Simulation summary

formula & symmetry & system & theory & remark & e²qQ/h for ⁶⁹Ga [MHz] & Voronoi spin population of the atom [electrons] \\
\hline
alpha-gallium nitride & - & gold on the gallium site, charge 0, spin 1, about Cs symmetry, nucleus: Ga with 4 N at 1.93 to 1.95 Å, 3.34 Å from the atom with the most spin & DD-PBE0 on HSE06 geometries & the ground state is unsure & 6.38 & 0.002 \\
beta-gallium oxide & C2/m, No. 12 & calcium on the gallium site, charge 0, spin 1/2, on the Ga site with 6 O at a mean 2.00 Å, about C1 symmetry, nucleus: Ga with 6 O at 1.94 to 2.08 Å, 4.41 Å from the atom with the most spin & DD-PBE0 on HSE06 geometries & - & 11.9 & 0.000 \\